Calculated properties

r²SCAN run on lanthanum gallate (Imma) finished: electrons per atom (filled shells, Ga 4p) = 0.7, band centre from the valence band top (filled shells, Ga 4p) = -3.50 eV, electrons per atom (filled shells, O 2p) = 4.9, band centre from the valence band top (filled shells, O 2p) = -1.82 eV
r2SCAN+rVV10 run on BaAgSbSe3 (P2_1/m) finished: volume = 27.6 Å³ per atom